DFT results

Crystal  Space group  Case  Functional  Remark  Electron work function [eV]  experimental value
HfSTe  P3m1  sheet, 4 layers  PBE+D3(BJ)  doubtful  4.64  -
Cu  Fm-3m  (111) surface, 16.5 Å film  LDA  -  5.16  work function 4.94 eV (single crystal, (111) face, clean surface)
GaIrLi2(110) surface  F-43m  6.3 Å slab  PBEsol  -  3.80  -
B6P(10-11) surface  R-3m  9.5 Å slab  PBE  -  5.76  -
CHf  -  film with its surfaces parallel to the (110) planes, ~10 Å thick, outermost Hf replaced by Zr  PBE  -  3.31  -
Ag  Fm-3m  (110) surface, 11.7 Å film  BLYP  -  3.77  work function 4.5 eV (single crystal, (110) face)
ordered In0.5Ga0.5O  R3m  2D sheet, 4 layers thick  r²SCAN+D3(BJ)  doubtful  5.18  -
ordered Cs0.25Rb0.75(110) surface  Fm-3m  4.0 Å slab  r²SCAN  -  2.17  -
NTi(001) surface  -  14.9 Å slab  PBE  -  2.88  NTi (Fm-3m): work function 3.74 eV (approximate value)
NZr  -  film with its surfaces parallel to the (10-10) planes, ~8 Å thick, outermost Zr replaced by Ti  PBEsol  -  3.13  -
C3Ge2Si5(100) surface  C2  3.8 Å slab  PBEsol  -  4.91  -
Br3Ti  -  2D sheet  PBEsol  -  5.00  -
delta′-NTi2(001) surface  -  4.4 Å slab  PBE  -  3.31  -
TaW3Mo  Fmm2  (010) surface, 4.5 Å film  PBEsol  -  4.69  -
AuLa(010) surface  Cmcm  11.4 Å slab  r²SCAN  -  2.76  -
Si2TaTi  -  film with its surfaces parallel to the (100) planes, around 10 Å in thickness, indices relative to the ordered structure's axes, outermost Ti exchanged for Zr  LDA  -  4.11  -
NbSe4W  C2/m  2D sheet, 1-layer  LDA  -  5.63  -
ordered Ta0.25Nb0.75Ru  -  film with its surfaces parallel to the (010) planes, thickness ≈ 12 Å, indices referred to the ordered cell  WC  -  4.46  -
ZrTiGe2  P-6m2  (11-20) surface, 4.0 Å film  PBEsol  -  4.16  -
Ge2PdPt(010) surface  Pmn21  17.2 Å slab  PBEsol  -  4.73  -
C4RuSc3(100) surface  Immm  8.2 Å slab  PBEsol  -  3.62  -
CrTiN2  P4/mmm  (110) surface, 8.3 Å film  PBEsol  -  3.41  -
Ag2LaMg  -  film with its surfaces parallel to the (110) planes, around 10 Å in thickness, indices relative to the ordered structure's axes, outermost La exchanged for Pb  r²SCAN  -  3.69  -
AlMg(001) surface  P2/m  15.1 Å slab  PBE  -  3.42  -
CsCl-type CuY(110) surface  -  12.1 Å slab  r²SCAN  -  3.25  -
LiLu2Pt(110) surface  Fm-3m  4.8 Å slab  r²SCAN  -  3.40  -
Au3In  Pmmn  (100) surface, 9.4 Å film  LDA  -  5.19  -
LiNiCdIn  F-43m  (110) surface, 4.5 Å film  PW91  -  3.50  -
B2Ru(100) surface  Pmmn  4.3 Å slab  PBEsol  doubtful  5.01  -
AuHf2  -  film with its surfaces parallel to the (001) planes, around 12 Å in thickness  PBEsol  -  4.11  -
S3Se3Sn2Ta  -  substitutional iodine on the sulfur site (site 1 of 3) in a sheet, 1 of 9 replaced  PBE  doubtful  5.27  -
AsCoLi(100) surface  P4/nmm  9.4 Å slab  PBEsol  -  4.26  -